Computed values

BaCuSn3 [I4mm, no. 107], +1% (100) biaxial strain, out-of-plane dimension fixed | optB88-vdW | DOS within ~0.2 eV of E_F 0.310 states/eV per atom | E_strain 1.768 meV per atom | average of the two in-plane principal stresses (tension taken as positive) 0.979 GPa
ZrWS2Te2 [P3m1, no. 156] | LDA | DOS within ~0.2 eV of E_F 0.534 states/eV per atom